Calculated properties

Q: What does DFT (LDA) give for YScN2 (P4/mmm) (remark: without LO-TO splitting)?
A: The top optical phonon is 542 cm⁻¹.

Q: What does DFT-PBEsol give for GaAl2P3 (#156) (cell parameters taken from GaAl2As3) (remark: without LO-TO splitting)?
A: The top optical phonon is 387 cm⁻¹.

Q: What does DFT-PBEsol give for CsCl-type IrAl (remark: without LO-TO splitting)?
A: The top optical phonon is 294 cm⁻¹.

Q: What does PET-OMat-S (machine-learned potential) give for RuCoNi (#107) (remark: without LO-TO splitting)?
A: The top optical phonon is 253 cm⁻¹.